Computed values

At the r²SCAN+rVV10 level, Ag3SbSe4 (space group I-42m) shows a mean Ag Bader volume of 23.7 Å³, a mean Sb Bader volume of 23.6 Å³ and a mean Se Bader volume of 30.6 Å³. According to r2SCAN, GdYScSbO7 (space group Imma) has an electric field gradient V_zz at Sc of 5.08 ×10²¹ V/m², a η_Q(Sc) of 0.40, a modulus of the scandium nuclear quadrupole coupling e²Qq/h of 27.0 MHz, a highest zero-field quadrupole resonance frequency of the Sc nuclei of 5.69 MHz, an electric field gradient V_zz at Sb of 11.7 ×10²¹ V/m² and a η_Q(Sb) of 0.34. At the r²SCAN+U level, AcCoSbO6 (space group C2) shows a site-averaged Co spin moment (incl. induced contributions) of 1 Bohr magnetons. At the r²SCAN+rVV10 level, K2YAcSe4 (space group P2/m) shows an energy separation between the two highest valence bands of 0.01 eV. At the r²SCAN+rVV10 level, Cd2Br3F (space group C2/m) shows an average Bader charge of Cd of 1.18 e, an average Bader charge of Br of -0.53 e and an average Bader charge of F of -0.78 e. According to r2SCAN, CaMgIrGe2 (space group I-4m2) has an electric field gradient V_zz at Ca of -0.55 ×10²¹ V/m², a η_Q(Ca) of 0.00, a modulus of the calcium nuclear quadrupole coupling e²Qq/h of 0.542 MHz, a highest zero-field quadrupole resonance frequency of the Ca nuclei of 0.116 MHz, an electric field gradient V_zz at Mg of 0.68 ×10²¹ V/m² and a η_Q(Mg) of 0.00. According to r²SCAN+rVV10, KPbCu2Br6 (space group P1) has an enthalpy of formation of -0.88 eV per atom. At the r2SCAN level, CaAuIn3 (space group P21/m) shows an electric field gradient V_zz at Ca of 1.81 ×10²¹ V/m², a η_Q(Ca) of 0.90, a modulus of the calcium nuclear quadrupole coupling e²Qq/h of 1.79 MHz and a highest zero-field quadrupole resonance frequency of the Ca nuclei of 0.350 MHz. According to r2SCAN, PbCu2(TeO3)2Cl2 (space group P21) has a Pugh ratio (K/G) of 2.03, a longitudinal wave velocity of 3.69 km/s, a v_t of 2.01 km/s, an average sound speed v_avg of 2.24 km/s, a θ_Debye of 260 K and a theoretical minimum κ_L of 0.65 W/(m K). According to r2SCAN, ZrV6Sn6 (space group P6/mmm) has an average Bader charge of Zr of 1.37 e, an average Bader charge of V of 0.55 e and an average Bader charge of Sn of -0.78 e. According to r2SCAN, ordered Sr0.4Ca0.6 (space group Ibam) has a magnetic moment per atom of 0.12 μ_B/atom. According to r²SCAN+rVV10, SrCuSn2Se4 (space group Cmcm) has a modulus of the copper nuclear quadrupole coupling e²Qq/h of 12.0 MHz, a highest zero-field quadrupole resonance frequency of the Cu nuclei of 6.34 MHz, an electric field gradient V_zz at Sn of -2.16 ×10²¹ V/m² and a η_Q(Sn) of 0.76. According to r2SCAN, RbK3Os2O6 (space group P-3) has a density of states effective mass for electrons of 36 m_0, an effective conduction band density of states (300 K) of 5.4e+21 cm⁻³, a ΔE to next CB (same spin) of 0.00 eV, a m_dh* of 43 m_0, a N_V (300 K) of 7.1e+21 cm⁻³ and an energy separation to the next valence band of the same spin of 0.00 eV. At the r²SCAN+SOC level, NaLiSc2F8 (space group Cmmm) shows a valence-band spin splitting of 0.00 meV, a valence-band spin-splitting coefficient α of 0.00 eV Å, a conduction-electron spin splitting of 0.00 meV and a spin-splitting parameter α of the conduction band of 0.00 eV Å. According to r²SCAN shifted to the HSE06 gap, NaLu(SO4)2 (space group P21/m) has a refractive index n (λ → ∞) of 1.64, a high-frequency dielectric constant of 2.68, an index of refraction at 589 nm of 1.65, a static electronic birefringence of 0.051, a Δn(589 nm) of 0.053 and an Abbe number of 77. At the r2SCAN level, Sr3MgSn3 (space group C2/m) shows an enthalpy of formation of -0.71 eV per atom. According to r2SCAN, TiVAl (space group C2/m) has a modulus of the vanadium nuclear quadrupole coupling e²Qq/h of 2.94 MHz, a highest zero-field quadrupole resonance frequency of the V nuclei of 0.595 MHz, an electric field gradient V_zz at Al of 1.05 ×10²¹ V/m², a η_Q(Al) of 0.79, a modulus of the aluminum nuclear quadrupole coupling e²Qq/h of 3.73 MHz and a highest zero-field quadrupole resonance frequency of the Al nuclei of 1.02 MHz. According to r2SCAN, Mg8InGa2 (space group P-1) has a DOS at E_F of 0.35 per eV per atom. At the r2SCAN level, UPd2Si2 (space group I4/mmm) shows an interband imaginary permittivity ε″ at 3 eV of 9.1 and an interband imaginary permittivity ε″ at 5 eV of 9.1. According to r2SCAN, Ce2Ir4GeSi3 (space group P-4m2) has a mean Ce Bader volume of 18.6 Å³, a mean Ir Bader volume of 22.3 Å³, a mean Ge Bader volume of 13.6 Å³ and a mean Si Bader volume of 11.1 Å³. According to r²SCAN+U, MgNi2O4 (space group Cm) has a N_V (300 K) of 6.2e+19 cm⁻³, an energy separation to the next valence band of the same spin of 0.04 eV and an energy offset to the valence-band maximum of the other spin channel of 1.11 eV. At the r2SCAN level, BiMgF6 (space group R-3) shows an electric field gradient V_zz at Bi of -2.84 ×10²¹ V/m², a η_Q(Bi) of 0.00, a modulus of the bismuth nuclear quadrupole coupling e²Qq/h of 29.0 MHz, a highest zero-field quadrupole resonance frequency of the Bi nuclei of 4.83 MHz, an electric field gradient V_zz at Mg of -0.194 ×10²¹ V/m² and a η_Q(Mg) of 0.00. According to r2SCAN, Nb3Ru2Ir (space group Cmmm) has a DOS at E_F of 1.12 per eV per atom. At the r²SCAN+rVV10 level, C36H26Br2N2O8 (space group P-1) shows a computed E_gap of 2.14 eV. According to r2SCAN, MgRh3In2 (space group P4/mmm) has a rhodium 4d occupation number per atom of 8.6, an occupied Rh 4d band centre relative to E_F of -2.17 eV, an indium 5s occupation number per atom of 1.0, an occupied In 5s band centre relative to E_F of -6.64 eV, an indium 5p occupation number per atom of 2.1 and an occupied In 5p band centre relative to E_F of -3.85 eV. At the r2SCAN level, Pr2MgGe2 (space group P4/mbm) shows a modulus of the germanium nuclear quadrupole coupling e²Qq/h of 42.3 MHz and a highest zero-field quadrupole resonance frequency of the Ge nuclei of 6.52 MHz. According to r2SCAN, MnFeP2 (space group Pmc21) has a ħω_p of 1.95 eV, a √⟨v_F²⟩ of 2.29 ×10⁵ m/s, a bulk resistivity × electron mean free path of 32.2 ×10⁻¹⁶ Ω m², a minimum unscreened plasma frequency of 1.52 eV, a maximum plasma energy ħω_p of 2.20 eV and a figure of merit ρλ along the optimal transport axis of 26.0 ×10⁻¹⁶ Ω m². According to r2SCAN, Zn2In2Sn (space group P2/m) has a reflectivity (450 nm) of 86 %, a reflectivity (550 nm) of 86 %, a reflectivity (633 nm) of 87 % and a reflectivity (650 nm) of 87 %. According to r2SCAN, Y2CrZnC (space group P4/mmm) has an electric field gradient V_zz at Y of -14.2 ×10²¹ V/m², a η_Q(Y) of 0.32, an electric field gradient V_zz at Cr of -15.7 ×10²¹ V/m², a η_Q(Cr) of 0.00, a modulus of the chromium nuclear quadrupole coupling e²Qq/h of 56.9 MHz and a highest zero-field quadrupole resonance frequency of the Cr nuclei of 28.4 MHz. At the r2SCAN level, La2Mn2Fe15 (space group R-3m) shows a magnetic moment per atom of 2.37 μ_B/atom. According to r2SCAN, Ti2MnPtSb2 (space group R3m) has an interband imaginary permittivity ε″ at 3 eV of 16 and an interband imaginary permittivity ε″ at 5 eV of 10. According to r2SCAN, Ti3Ru4Ge (space group Pmmm) has a reflectivity (450 nm) of 59 %, a reflectivity (550 nm) of 58 %, a reflectivity (633 nm) of 58 % and a reflectivity (650 nm) of 58 %.